Calculated properties

compound  symmetry  method  Sr-site V$_{zz}$ [×10²¹ V/m²]  asymmetry parameter of the electric field gradient at Sr  magnitude of the Sr quadrupole coupling constant [MHz]  frequency of the uppermost Sr NQR line [MHz]
Sr2PtZn7  P-4m2  DFT-r2SCAN  0.32  0.93  2.33  0.360